gaseous MoCl5(NiPr2), name: pentachloro(diisopropylamido)molybdenum
functional: G0W0@ωB97X-D3(BJ)//ωB97X-D3(BJ)
remark: not checked against measurements; spin-contaminated
electron binding energy of occupied level 37, numbered downward from the highest with degenerate levels taken together: 25.7 eV
electron binding energy of occupied level 38, numbered downward from the highest with degenerate levels taken together: 28.5 eV
electron binding energy of occupied level 39, numbered downward from the highest with degenerate levels taken together: 29.3 eV